First-principles data

In the lab, the interface of AlSb with InAs shows a valence band offset of 0.13 eV (in size) and a conduction band offset of 1.36 eV (AlSb's edge is the higher, 298 K). When a zinc-blende AlSb(110)/cubic InAs(110) heterostructure, fit 2 is calculated with HSE06 (remark: this method missed its lab check), the valence band step from InAs to AlSb is 0.27 eV and the conduction band step from InAs to AlSb is 1.54 eV.